amorphous InGaZnO$_4$ cooled from the melt at 3 K/ps, O atom (bonded to 2 In and 2 Ga; 3.37 Å from the defect) at interstitial H (charge +1; as a hydroxyl; nearest metals Ga at 2.5 Å, Zn at 2.7 Å, Zn at 2.7 Å, In at 2.8 Å and Zn at 2.8 Å) | HSE06 on r2SCAN geometries (remark: such values missed their lab check; a learned potential made the glass) | quadrupole coupling C_Q of ¹⁷O: -1.96 MHz